crystal  system  theory  remark  coadsorption energy E_coads of both reactant molecules (negative = bound) [eV]  overall reaction energy (isolated reactants to isolated products) [eV]  final-state energy relative to the separated reactants (products still adsorbed) [eV]  E(both gaseous products desorbed) − E(both adsorbed) [eV]
β-Si₃N₄(0001) with 6.0 × 10¹⁴ Cl/cm² and 6.0 × 10¹⁴ NH/cm²  etch step (*N)2(*NH)SiCl + HF(g) + HF(g) → (*N)2(*NH)SiF + HCl(g) + HF(g) (HF replacing Cl, with a second HF as the proton's relay), simulation cell of 1.50 nm²  RPBE//r2SCAN+rVV10  not checked against measurements  -0.15  -0.74  -0.79  0.05